SnTi [P6_3/mmc] by vdW-DF-C09 → density of electronic states g(E) within roughly 0.2 eV on either side of the Fermi level 0.653 states/eV per atom, average Fermi velocity 2.882 10⁵ m/s
Ti2N2Se [P-3m1], on the lattice of Hf2N2Se by LAK → density of electronic states g(E) within roughly 0.2 eV on either side of the Fermi level 0.185 states/eV per atom
WZrS3Te [P3m1] by r²SCAN → density of electronic states g(E) within roughly 0.2 eV on either side of the Fermi level 0.452 states/eV per atom
Sn2YMg [P4/mmm] by LDA → density of electronic states g(E) within roughly 0.2 eV on either side of the Fermi level 0.455 states/eV per atom, average Fermi velocity 7.019 10⁵ m/s
ZrLa3O [Pm-3m] by HISS → density of electronic states g(E) within roughly 0.2 eV on either side of the Fermi level 0.745 states/eV per atom
ZrNbRe2 [P4/mmm], +2.25% shear strain between [100] and [001] by optB88-vdW → density of electronic states g(E) within roughly 0.2 eV on either side of the Fermi level 0.620 states/eV per atom, average Fermi velocity 5.250 10⁵ m/s
CuNiHf [I4mm] by WC → density of electronic states g(E) within roughly 0.2 eV on either side of the Fermi level 0.393 states/eV per atom, average Fermi velocity 4.835 10⁵ m/s
InAg2Zr [P2/m] by BEEF-vdW → density of electronic states g(E) within roughly 0.2 eV on either side of the Fermi level 0.504 states/eV per atom, average Fermi velocity 4.997 10⁵ m/s
TiGe [P6_3/mmc] by GGA-PBEsol → density of electronic states g(E) within roughly 0.2 eV on either side of the Fermi level 0.556 states/eV per atom, average Fermi velocity 3.088 10⁵ m/s
3R-NbS2 [R3m], +1.5% shear strain between [11-20] and [1-100] by r2SCAN+D3(BJ) → density of electronic states g(E) within roughly 0.2 eV on either side of the Fermi level 0.918 states/eV per atom, average Fermi velocity 2.198 10⁵ m/s, strain energy per atom 0.819 meV per atom, τ_shear 0.895 GPa
LuScAsTe [R3m] by r²SCAN → density of electronic states g(E) within roughly 0.2 eV on either side of the Fermi level 0.482 states/eV per atom, average Fermi velocity 3.932 10⁵ m/s, directionally averaged bare plasma frequency 3.047 eV, ab-plane unscreened plasma frequency 3.562 eV, ħω_p,c 1.571 eV, orientationally averaged ρλ figure of merit 22.57 10⁻¹⁶ Ω m²
C15 V2Ta [Fd-3m], uniaxially strained by -3% along [110], zero transverse strain by HSE06 → density of electronic states g(E) within roughly 0.2 eV on either side of the Fermi level 1.029 states/eV per atom, strain energy per atom 9.212 meV per atom, uniaxial stress (tension positive) -7.718 GPa
Co2BaC2 [I4/mmm] by LDA → density of electronic states g(E) within roughly 0.2 eV on either side of the Fermi level 0.322 states/eV per atom
SnIn [Pm-3m] by HSE06 → density of electronic states g(E) within roughly 0.2 eV on either side of the Fermi level 0.412 states/eV per atom, average Fermi velocity 16.14 10⁵ m/s
TaHf2CN [R3m], lattice parameters set to Hf2ZrCN values by optB86b-vdW → density of electronic states g(E) within roughly 0.2 eV on either side of the Fermi level 0.244 states/eV per atom
RhMo3 [P6_3/mmc] by HISS+SOC → density of electronic states g(E) within roughly 0.2 eV on either side of the Fermi level 0.945 states/eV per atom